First-principles data

| compound | system | theory | remark | mean length of the stretching bonds [Å] |
|---|---|---|---|---|
| α-cristobalite SiO2(101) with 4.9 single silanols per nm² | band of the Si-O stretch of O bonded to Hf and Si (mixed with the Si-O stretch of OH bonded to Si; one mode per cell) at the reacting site after the step O-Hf(OMe)3* → O-HfH(OMe)2* + H2C=O (earlier: Hf(OMe)4 monomer binds at O-H and loses OMe as MeOH), 1.6 nm² cell | rev-vdW-DF2 | the product may have lower forms | 1.625 |